First-principles data

According to r2SCAN, Co6Pd3Se8 (R-3m) has a shear elastic modulus of 23 GPa and an elastic modulus of 62 GPa.
At the r2SCAN level, tetragonal MnNi2 (I4/mmm) shows a shear elastic modulus of 83 GPa and an elastic modulus of 215 GPa.